crystal, symmetry, functional, result
Sc2NiIr3 intermetallic, No. 166, r2SCAN meta-GGA, principal EFG component Vzz at the Sc site -0.70 ×10²¹ V/m²; EFG asymmetry parameter η at the Sc site 0.00; Sc quadrupolar coupling magnitude 3.74 MHz; highest-frequency Sc NQR line 0.802 MHz; principal EFG component Vzz at the Ni site -0.96 ×10²¹ V/m²; EFG asymmetry parameter η at the Ni site 0.00
Ta4AlC3, P63/mmc, r2SCAN meta-GGA, principal EFG component Vzz at the Al site -3.89 ×10²¹ V/m²; EFG asymmetry parameter η at the Al site 0.00; Al quadrupolar coupling magnitude 13.8 MHz; highest-frequency Al NQR line 4.13 MHz
C7H8N2OS, No. 14, r²SCAN+rVV10, principal EFG component Vzz at the O site -15.2 ×10²¹ V/m²; EFG asymmetry parameter η at the O site 0.06; O quadrupolar coupling magnitude 9.40 MHz; highest-frequency O NQR line 2.82 MHz; principal EFG component Vzz at the S site 17.2 ×10²¹ V/m²; EFG asymmetry parameter η at the S site 0.93
CrCo2Rh9, P4/mmm, r2SCAN meta-GGA, principal EFG component Vzz at the Cr site -0.17 ×10²¹ V/m²; EFG asymmetry parameter η at the Cr site 0.00; Cr quadrupolar coupling magnitude 0.624 MHz; highest-frequency Cr NQR line 0.312 MHz; principal EFG component Vzz at the Co site 3.57 ×10²¹ V/m²; EFG asymmetry parameter η at the Co site 0.00
rubidium barium rhodium hydride RbBaRhH6, No. 216, r2SCAN meta-GGA, principal EFG component Vzz at the Rb site 0.00 ×10²¹ V/m²; principal EFG component Vzz at the Ba site 0.00 ×10²¹ V/m²; principal EFG component Vzz at the Rh site 0.00 ×10²¹ V/m²; principal EFG component Vzz at the H site 1.00 ×10²¹ V/m²; EFG asymmetry parameter η at the H site 0.07; H quadrupolar coupling magnitude 0.069 MHz
Na2CdOTe, No. 123, r2SCAN meta-GGA, principal EFG component Vzz at the Na site -2.45 ×10²¹ V/m²; EFG asymmetry parameter η at the Na site 0.12; Na quadrupolar coupling magnitude 6.17 MHz; highest-frequency Na NQR line 3.09 MHz; principal EFG component Vzz at the Cd site -17.1 ×10²¹ V/m²; EFG asymmetry parameter η at the Cd site 0.00
C16H11ClO2, No. 2, r²SCAN+rVV10, principal EFG component Vzz at the Cl site 34.2 ×10²¹ V/m²; EFG asymmetry parameter η at the Cl site 0.08; Cl quadrupolar coupling magnitude 67.5 MHz; highest-frequency Cl NQR line 33.8 MHz
SnP2O7 (stannic pyrophosphate), No. 14, r2SCAN meta-GGA, principal EFG component Vzz at the Sn site -3.04 ×10²¹ V/m²; EFG asymmetry parameter η at the Sn site 0.94
hexagonal dirubidium hexafluoromanganate, -, r²SCAN+U, principal EFG component Vzz at the Mn site 0.178 ×10²¹ V/m²; EFG asymmetry parameter η at the Mn site 0.00; Mn quadrupolar coupling magnitude 1.42 MHz; highest-frequency Mn NQR line 0.427 MHz
La3NiGa3 intermetallic, No. 12, r2SCAN meta-GGA, principal EFG component Vzz at the Ni site 2.65 ×10²¹ V/m²; EFG asymmetry parameter η at the Ni site 0.79; Ni quadrupolar coupling magnitude 10.4 MHz; highest-frequency Ni NQR line 5.70 MHz
GaAlSn intermetallic, No. 11, r2SCAN meta-GGA, principal EFG component Vzz at the Ga site 2.64 ×10²¹ V/m²; EFG asymmetry parameter η at the Ga site 0.45; Ga quadrupolar coupling magnitude 10.9 MHz; highest-frequency Ga NQR line 5.64 MHz; principal EFG component Vzz at the Al site -0.23 ×10²¹ V/m²; EFG asymmetry parameter η at the Al site 0.06
Mn2Ni5Zn2 intermetallic, No. 12, r2SCAN meta-GGA, principal EFG component Vzz at the Mn site 1.08 ×10²¹ V/m²; EFG asymmetry parameter η at the Mn site 0.68; Mn quadrupolar coupling magnitude 8.65 MHz; highest-frequency Mn NQR line 2.41 MHz; principal EFG component Vzz at the Zn site -2.51 ×10²¹ V/m²; EFG asymmetry parameter η at the Zn site 0.23
Ba8As5S, No. 82, r²SCAN+rVV10, principal EFG component Vzz at the S site 1.70 ×10²¹ V/m²; EFG asymmetry parameter η at the S site 0.00; S quadrupolar coupling magnitude 2.85 MHz; highest-frequency S NQR line 1.42 MHz
In3VO7, Cmcm, r2SCAN meta-GGA, principal EFG component Vzz at the V site -7.55 ×10²¹ V/m²; EFG asymmetry parameter η at the V site 0.38; V quadrupolar coupling magnitude 9.49 MHz; highest-frequency V NQR line 2.00 MHz
potassium silver copper chloride K2AgCu2Cl6, No. 12, r²SCAN+U+rVV10, principal EFG component Vzz at the Cu site 7.28 ×10²¹ V/m²; EFG asymmetry parameter η at the Cu site 0.56; Cu quadrupolar coupling magnitude 38.7 MHz; highest-frequency Cu NQR line 20.3 MHz
thallium copper nickel bromide Tl3Cu2NiBr9, No. 164, r²SCAN+U+rVV10, principal EFG component Vzz at the Cu site 0.09 ×10²¹ V/m²; EFG asymmetry parameter η at the Cu site 0.00; Cu quadrupolar coupling magnitude 0.485 MHz; highest-frequency Cu NQR line 0.243 MHz; principal EFG component Vzz at the Ni site 0.01 ×10²¹ V/m²